Within TASK, interstitial oxygen near the interface of an Al2O3 layer on Ga-terminated GaAs(001) (0.5 Å into the GaAs from interface 2, the lower cation-terminated (001) face of GaAs against Al2O3, bonded to 1 As + 1 Ga at charge 0, bonded to 1 Al + 2 Ga at charge -2) (remark: one site in one model; its depth differs with its charge; the same calculation in HSE06 missed its lab check) is found to have a transition level above valence band of GaAs (0/-2) of 1.02 eV.